formula  case  functional  remark  result
low-density a-InGaZnO₄ (ρ = 5.53 g/cm³)  O atom (bonded to 3 In and 1 Zn; 2.97 Å from the defect) at an O vacancy (charge 0; the missing O was bonded to 1 In, 1 Ga and 1 Zn; nearest metals Ga at 1.6 Å, In at 1.8 Å, Zn at 1.9 Å, Zn at 3.1 Å and Zn at 3.1 Å)  DFT-r2SCAN  such values missed their lab check; a learned potential made the glass; includes a lasting rearrangement of the glass  C_Q(¹⁷O) 2.81 MHz; quadrupolar asymmetry parameter ηQ 0.37
a-In–Ga–Zn–O with cation ratio In:Ga:Zn = 2:1:1  O atom (bonded to 2 In and 2 Zn; 2.43 Å from the defect) at interstitial H (charge -1; as H on metal; nearest metals Zn at 1.7 Å, In at 2.0 Å, Ga at 2.7 Å, In at 3.2 Å and In at 3.3 Å)  HSE06 on r²SCAN geometries  such values missed their lab check; a learned potential made the glass; usually not the lowest form at this charge  C_Q(¹⁷O) -3.17 MHz